DFT results

compound; space group; system; theory; surface energy [J/m²]
Na3PSe4; P-421c; (100) surface; r²SCAN+rVV10; 0.4
rock-salt manganese(II) selenide; -; (100) slab; DFT (r2SCAN); 0.4
BeSiP2; Pna2_1; (110) slab; DFT (r2SCAN); 1.1
In2GeTe3; Immm; (001) surface; DFT (r2SCAN); 0.3